r2SCAN gives P for Si in the film (site 19, with 7 Ti and 2 Si as neighbours) at a contact of amorphous Ti0.50Si0.50 on Si, wide sample 5 a dopant-induced volume change of -1.28 Å3, an energy retained once the dopant has been removed of 0.00020 eV and an abs(ΔV) remaining after removal of the dopant of 0.048 Å3.

r2SCAN gives substitutional P on Ge site 2 of plane 1, with 2 Ge and 2 Si nearest neighbors, in sample 7 of an amorphous Ti₀.₅₀(Si,Ge)0.50 contact to Si₀.₅Ge₀.₅ a dopant-induced volume change of -3.95 Å3, an energy retained once the dopant has been removed of 0.00027 eV and an abs(ΔV) remaining after removal of the dopant of 0.22 Å3.

r2SCAN gives gallium substituted for silicon at site 5 (next to 2 Ti and 3 Si) in atomic layer 1 of wide sample 9 of an amorphous Ti₀.₅₀Si₀.₅₀ contact on silicon a dopant-induced volume change of 4.45 Å3, an energy retained once the dopant has been removed of 0.00090 eV and an abs(ΔV) remaining after removal of the dopant of 0.29 Å3.

r2SCAN predicts that As-doped a-Co₀.₅₀Si₀.₅₀/Si contact sample 2 (dopant on Si site 1, layer 1, coordination: 1 Co + 3 Si) has a dopant-induced volume change of 4.09 Å3, an energy retained once the dopant has been removed of 0.00060 eV and an abs(ΔV) remaining after removal of the dopant of 0.059 Å3.

r2SCAN gives Se_Si at the a-Ti₀.₅₀(Si,Ge)0.50/Si₀.₅Ge₀.₅ interface (wide sample 3, layer 5, site 3, nearest neighbors: 1 Ge, 3 Si) a dopant-induced volume change of 7.62 Å3, an energy retained once the dopant has been removed of 0.00036 eV and an abs(ΔV) remaining after removal of the dopant of 0.24 Å3.

r2SCAN gives Al for Si in plane 3 (site 2, with 4 Si as neighbours) at a contact of amorphous Ti0.50Si0.50 on Si, sample 1 a dopant-induced volume change of 0.986 Å3, an energy retained once the dopant has been removed of 0.00023 eV and an abs(ΔV) remaining after removal of the dopant of 0.017 Å3.

r2SCAN gives Sb substituting for Si in plane 2 (site 4, 4 Si neighbors) at the a-Mo₀.₃₃Si₀.₆₇/Si interface, sample 2 a dopant-induced volume change of 9.49 Å3, an energy retained once the dopant has been removed of 0.020 eV and an abs(ΔV) remaining after removal of the dopant of 0.17 Å3.

r2SCAN gives In substituting for Si in plane 3 (site 4, 4 Si neighbors) at the a-Ti₀.₆₂Si₀.₃₈/Si interface, sample 2 a dopant-induced volume change of 5.87 Å3, an energy retained once the dopant has been removed of 0.00062 eV and an abs(ΔV) remaining after removal of the dopant of 0.19 Å3.